Calculated properties

Calculations on the interstitial-interstitial C–N complex in cubic Co (Fm-3m, no. 225) (pair at 4.97 Å in a cell of 108 lattice sites, no bridging host atoms, 6 Co in the first shell of C, 6 in that of N) with r2SCAN yield a magnetic moment of C of 0.15 μB and a magnetic moment of N of 0.03 μB.